Compound	Symmetry	Method	Result
FeCoCd	P63/mmc	DFT (PBEsol)	density of states within about 0.2 eV of the Fermi level 1.048 states/eV per atom; spin polarisation near the Fermi level -64.43 %; largest spin moment on one atom 2.662 μB
TaW	Cmm2, no. 35	DFT (r2SCAN)	density of states within about 0.2 eV of the Fermi level 0.715 states/eV per atom
IrNiRh4Zr2	Cmmm, no. 65	DFT (PBEsol)	density of states within about 0.2 eV of the Fermi level 0.845 states/eV per atom
C15 Os2La	Fd-3m, no. 227	PBEsol+U	density of states within about 0.2 eV of the Fermi level 1.254 states/eV per atom